First-principles data

| Compound | Symmetry | Case | Theory | Result | experimental value |
|---|---|---|---|---|---|
| baddeleyite-type titanium dioxide | - | - | r²SCAN+D3(BJ) | calculated E_g (direct) 2.730 eV | TiO2 (anatase, I41/amd): smallest direct gap 3.5 eV |
| Mg2C | Fm-3m | - | HSE06 hybrid DFT | calculated E_g (direct) 2.357 eV | - |
| orthorhombic lead sulfide | Amm2 | - | sX-LDA | calculated E_g (direct) 0.843 eV | PbS (rocksalt, Fm-3m): smallest direct gap 0.41 eV (300 K, direct) |
| C5F3BrOS | P21/c | - | DD-r²SCANH+SOC | calculated E_g (direct) 6.152 eV | - |
| C2H6N10O2 | P-1 | +1% biaxial strain in the (001) plane | B1WC | calculated E_g (direct) 4.718 eV | - |
| triclinic C20H10N4S2 | P-1 | at 3 GPa | DFT-LDA | calculated E_g (direct) 0.698 eV | - |
| monoclinic ordered Ba0.5Sr0.5SbO3 | Cm | - | HSE06 hybrid DFT | calculated E_g (direct) 2.654 eV; median energy of optical excitations 7.218 eV | - |
| trigonal Cd3Be5S4Se4 | P3m1 | at 12 GPa | HSE06 hybrid DFT | calculated E_g (direct) 1.393 eV; directionally averaged hole effective mass (harmonic mean) 0.412 mₑ | - |
| orthorhombic SrSn2Te3 | Immm | - | EV93 | calculated E_g (direct) 0.775 eV | - |
| ZnAg2SiTe3S | P1 | - | HSE06 hybrid DFT | calculated E_g (direct) 1.783 eV; directionally averaged hole effective mass (harmonic mean) 0.289 mₑ | - |
| orthorhombic Cd6S5Se | C222 | - | r2SCAN meta-GGA | calculated E_g (direct) 1.436 eV | - |
| orthorhombic CaInNO | Pca21 | with the lattice vectors of CaGaNO | HSE06 hybrid DFT | calculated E_g (direct) 2.624 eV | - |
| tetragonal Rb2CdTiO4 | I-4 | with the lattice vectors of K2CdTiO4 | DD-r²SCANH | calculated E_g (direct) 6.625 eV | - |
| tetragonal Rb3NbO4 | I-42m | +4.5% biaxial strain parallel to (100) | GW (G0W0 from PBEsol) | calculated E_g (direct) 4.936 eV | - |
| MgIn2HfO6 | R-3 | -1.5% uniaxial strain along [1-100] | DFT-LDA | calculated E_g (direct) 2.638 eV | - |
| rhombohedral Hg3Zn4Te7 | R3m | R3m configuration, 29% heteroatomic pairs | HSE06 hybrid DFT | calculated E_g (direct) 0.757 eV | - |